Calculations on monoclinic C12H20CoN2O12 (C2/m) (at 0.5 GPa) with rVV10 (remark: without LO-TO splitting) yield a highest optical phonon frequency at Γ of 3356 1/cm.
Calculations on orthorhombic Sn2Cd3Se4Te (Imm2) with hybrid DFT (HSE06) yield a calculated smallest valence-to-conduction band gap at the same k-point of 1.162 eV.
With DFT (r2SCAN), we obtain for rhombohedral CaFeAs2O6 (R3) an orientationally averaged effective hole mass (harmonic average) of 3.269 m_0, a maximum local spin moment of 4.074 μB and a median optical transition energy of 4.777 eV.
Calculations on tetragonal hafnium silicate (HfSiO4) (I41/amd) (+1% biaxial strain in the (001) plane, other dimensions held) with DFT-PBEsol yield an E(ε) − E(0) of 2.993 meV per atom and an average in-plane normal stress (+ tensile, − compressive) of 4.696 GPa.
With DFT (r2SCAN), we obtain for tetragonal Mo2Ru3 (I4/mmm) a density of 11.07 g/cc, a ⟨dNN⟩ of 2.588 Å, an a-axis length of 3.165 Å, a lattice constant c of 14.83 Å and an avg. NN distance at the Mo site (8 neighbors) of 2.655 Å.
With rVV10, we obtain for CTe2 (Cmce) (at 0.5 GPa) an average volume per atom of 31.5 Å³/atom.
With DFT-PBEsol, we obtain for Ti2WPt3 (P3m1) a calculated E_gap of 0.00 eV.
Calculations on LaNi2S4 (I41/a) (spins ferromagnetic) with DFT-PBEsol yield an a-axis length of 6.726 Å, a lattice constant c of 11.46 Å, a density of 4.927 g/cc and a ⟨dNN⟩ of 2.275 Å.
With rev-vdW-DF2, we obtain for Bi4SSeTe4 (R3m) (+2% uniaxial strain along [11-20]) an average volume per atom of 32.3 Å³/atom.
With WC, we obtain for tetragonal FeCoAl (I4mm) an orbital moment of the most magnetic element of 0.059 μB.
With GFN1-xTB (tight binding), we obtain for hexagonal WTiS4 (P-6m2) (remark: doubtful: it relaxed to a cell whose proportions differ from the given one's by over 8%) a DOS near EF (about ±0.2 eV) of 0.691 states/eV per atom, a shear modulus (VRH average) of 23.33 GPa, a Hill-averaged Young's modulus of 61.95 GPa, an elastic stiffness constant C11 of 167.1 GPa, an elastic stiffness constant C12 of 47.27 GPa and an elastic stiffness constant C13 of 17.18 GPa.
Calculations on CrIr4 (I4/m) with DFT-PBEsol (remark: doubtful) yield a DOS near EF (about ±0.2 eV) of 0.942 states/eV per atom.